formula  symmetry  case  functional  remark  isotropic ¹³⁹La hyperfine coupling a [MHz]  axial ¹³⁹La hyperfine coupling b (A∥ = a + 2b) [MHz]
hexagonal La2O3  P-3m1  Cu on La's site, charge -1, spin 1/2, about Cs symmetry, nucleus: La with 7 O at 2.33 to 2.95 Å, 4.01 Å from the atom with the most spin  PBEsol on HSE06 geometries  hardly checked against measurements for such a metal; the isotropic part lacks core polarization  5.99  2.84